DFT results

| Compound | Space group | Functional | Energy of formation [eV per atom] |
|---|---|---|---|
| hexagonal Zr6FeZn2 intermetallic | P-62m | r2SCAN meta-GGA | -0.1 |
| tetragonal Ti2Pd9Al intermetallic | P4/mmm | r2SCAN meta-GGA | -0.7 |